Computed values

Calculations on MoHCp adsorbed on Mo(110) with rev-vdW-DF2 (remark: this method missed its lab check) yield a formation energy (against Mo(s), CH4(g) and H2(g)) of 3.90 eV.
With ωB97X-D3(BJ), we obtain for gaseous WOCl4⁺ (doublet, cation of: tetrachlorooxotungsten) a largest Cl-W-O angle of 105 degrees.
Calculations on InMe3 adsorbed on bare α-quartz SiO2(0001), closed by siloxane bridges (coverage 0.70 per nm², intact) with r²SCAN+rVV10 yield a shortest bond from adsorbate In to surface O of 2.76 Å.
Calculations on anatase-type TiO2 containing 1 interstitial Li and 1 Ti-site Ga for every 16 formula units (lowest-energy configuration found, relaxed to zero stress, space group C2, parent anatase axes with a ≤ b, single domain at 0 K and constant strain) with LDA (remark: the same calculation in r2SCAN+rVV10 missed its lab check) yield a permittivity between fields of ±1 MV/cm (along b) of 52.4, a polarization induced by 1 MV/cm (along b, in the stiffer sense) of 4.54 μC/cm², an energy density stored at 1 MV/cm (along b, in the stiffer sense) of 2.26 J/cm³, a polarization induced by 1 MV/cm (along b, in the softer sense) of 4.57 μC/cm² and an energy density stored at 1 MV/cm (along b, in the softer sense) of 2.28 J/cm³.
With GGA-PBEsol, we obtain for the band of the antisymmetric Hf-Cl stretch of Cl bonded to Hf (2 modes per cell) at the reacting site after the step Si-H* + HfCl4 → Si-HfCl3* + HCl on H/Si(100)-(2×1) at 1 ML coverage (one H on each dimerized Si) (1.2 nm² surface cell) (remark: the product may have lower forms) a mean length of the stretching bonds of 2.296 Å.
With r²SCAN+rVV10, we obtain for wurtzite ZnO with Hf on 2.08% of the cation sites and compensating vacancies on 2.08% of the cation sites (stress-free, one quasi-random Zn46HfO48 cell) (remark: not checked against measurements) an electromechanical coupling kt² of 12.8 %.
Calculations on dissociation of adsorbed SiI3 into SiI2* and I* on Si-terminated t-WSi2(112) (tetragonal) with harmonic transition-state theory on RPBE//rev-vdW-DF2 yield a log10 of the forward rate constant in s⁻¹ (200 °C) of 8.1, a log10 of the forward rate constant in s⁻¹ (300 °C) of 9.0 and a log10 of the forward rate constant in s⁻¹ (400 °C) of 9.6.
With collision-limit rate theory on PW6B95-D3(BJ)//ωB97X-D3(BJ), we obtain for the gas-phase reaction Ru(cyclo[CHCHCHCHN])(EtCp) + SiF(OSiH3)3 → Ru(EtCp)F + Si(OSiH3)3(cyclo[NCHCHCHCH]) (second reactant: a molecular model of a fluoride; surface modeled: silica) (remark: not checked against measurements; no saddle was found, and the real rate may be far lower) a log10 of an upper bound on the rate constant in cm³ molecule⁻¹ s⁻¹ (100 °C, high-pressure limit) of -41.4, a log10 of an upper bound on the rate constant in cm³ molecule⁻¹ s⁻¹ (200 °C, high-pressure limit) of -34.3, a log10 of an upper bound on the rate constant in cm³ molecule⁻¹ s⁻¹ (300 °C, high-pressure limit) of -29.8 and a log10 of an upper bound on the rate constant in cm³ molecule⁻¹ s⁻¹ (400 °C, high-pressure limit) of -26.6.
Calculations on a Zn atom (bonded to 5 O at 1.93 to 2.29 Å) in amorphous In-Ga-Zn-O (In:Ga:Zn = 2:1:2) (no defects, quench #4) with r²SCAN with semicore states (remark: such values missed their lab check; a learned potential made the glass) yield a quadrupole coupling C_Q of ⁶⁷Zn of 21.0 MHz.
Calculations on the reaction Ni(CF3COO)2* → Ni vacancy + Ni(CF3COO)2(g) at a top Ni atom (originally bonded to 5 Cl) on NiCl2(10-14) slab (1.44 nm² supercell) with r²SCAN+rVV10 (remark: not checked against measurements; another spin state is close in energy) yield a desorption energy of the etch product of 3.33 eV.
Calculations on an O atom (neighbours In at 2.13 Å (which has 5 O), In at 2.15 Å (6 O), In at 2.16 Å (6 O)) in amorphous InGaZnO4 of low density (5.24 g/cm³) (defect-free, quenched sample 2, 1 eV broadening, energy scale calibrated to ZnO's measured peak) with LAK with a full core hole on r²SCAN geometries (remark: not checked against measurements; a learned potential made the glass) yield a peak cross-section of the O K-edge absorption (1st of 3 peaks) of 1.19 Mb, a peak cross-section of the O K-edge absorption (2nd of 3 peaks) of 0.65 Mb and a peak cross-section of the O K-edge absorption (3rd of 3 peaks) of 0.48 Mb.
Calculations on one V atom on free-standing monolayer 1T-SnS2 with two S vacancies, one in each face and as close as they can be with RPBE on r²SCAN+rVV10 geometries (remark: not checked against measurements; may not be converged; a trap on the path costs more to leave; assumes that the spin changes freely) yield a barrier to pass through the sheet from where it lands of 1.31 eV.